DFT results

Within DFT (r2SCAN), a K$_\text{Ba}$ center in Ba$_2$O$_6$RhTa in Fm$\bar{3}$m is found to have a room-temperature linewidth of the acceptor emission band of 0.51 eV and a defect Huang-Rhys factor S of 7.2. A Sc$_\text{Hf}$ center in Hf$_2$N$_2$O in Iba2 was studied in DFT (r2SCAN), where its room-temperature linewidth of the acceptor emission band equals 0.42 eV and its defect Huang-Rhys factor S equals 8.0. Within r2SCAN+rVV10, a P$_\text{S}$ center in AsS$_4$Tl$_3$ in Pnma is found to have a room-temperature linewidth of the acceptor emission band of 0.35 eV and a defect Huang-Rhys factor S of 13.7.